DFT results

Crystal, Space group, System, Theory, Result
rhombohedral FeNiSb, R3m, "neutral Fe vacancy, 24-atom cell", r2SCAN+rVV10, total magnetic moment per cell 4.052 Bohr magnetons; maximum site-projected spin moment 3.321 Bohr magnetons
rhombohedral ordered SnS0.5Te0.5, R-3m, "(11-20) face, 4.3 Å film", HSE06, electron affinity χ 3.5 eV